Calculations on a Si dangling bond (backed by three Si, a model of the Pb1 centre) near the interface of interface between SiO2 and Si(001) (0.6 Å into the Si from interface 2, total charge 0, reaction: Si• + H2 → Si-H + H) with RPBE + transition-state theory with a kT/h prefactor (remark: one path at one site in one model; the same calculation in HSE06 missed its lab check) yield an order of magnitude, log10(k/s⁻¹), of the forward rate with zero-point vibrational energy correction at 125 °C of 0.3 and an order of magnitude, log10(k/s⁻¹), of the forward rate with zero-point vibrational energy correction at 400 °C of 5.7. Calculations on a Si dangling bond backed by two C and one N near the nitrided SiO2/4H-SiC(11-20) interface (0.6 Å into the 4H-SiC from interface 1, total charge 0, reaction: Si-H → bare Si + H in a nearby bond) with RPBE + transition-state theory with a kT/h prefactor (remark: one path at one site in one model; the bonds that change differ from those named; the same calculation in HSE06 missed its lab check) yield an order of magnitude, log10(k/s⁻¹), of the forward rate with zero-point vibrational energy correction at 125 °C of -24.9, an order of magnitude, log10(k/s⁻¹), of the forward rate with zero-point vibrational energy correction at 400 °C of -9.2, a log10 kr (s⁻¹, ZPE-corrected, T = 125 °C) of 7.6 and a log10 kr (s⁻¹, ZPE-corrected, T = 400 °C) of 10.0.